DFT results

PBEsol predicts that CNTiW (space group R3m) has a lowest optical phonon frequency at Γ (imaginary shown as negative) of 176.7 cm-1. PBE+D3(BJ) predicts that zirconium silicon telluride (ZrSiTe) (space group P4/nmm) has a lowest optical phonon frequency at Γ (imaginary shown as negative) of 87.07 cm-1. PET-OMat-S (machine-learned potential) predicts that ordered GaP0.75Sb0.25 (space group Cm) has a lowest optical phonon frequency at Γ (imaginary shown as negative) of 53.83 cm-1. PBEsol gives wurtzite cadmium monosulfide (+2% strain along [11-20], no Poisson relaxation) a lowest optical phonon frequency at Γ (imaginary shown as negative) of 45.75 cm-1. PBEsol predicts that Ga3AlN4 (space group P-43m) (+1.6% biaxial strain in the (001) plane, other dimensions held) has a lowest optical phonon frequency at Γ (imaginary shown as negative) of 187.1 cm-1. PET-OMAD-S (machine-learned potential) gives Al8CuRh2Ti (space group Cmmm) a lowest optical phonon frequency at Γ (imaginary shown as negative) of -35.09 cm-1. PBE predicts that MgS2Se2Zn3 (space group P3m1) (-2.25% strain along [0001], no Poisson relaxation) has a lowest optical phonon frequency at Γ (imaginary shown as negative) of 42.98 cm-1. PBEsol gives hexagonal moly disilicide (ε_biax = +3.6% in the (0001) plane, all other strains zero) a lowest optical phonon frequency at Γ (imaginary shown as negative) of 185.2 cm-1.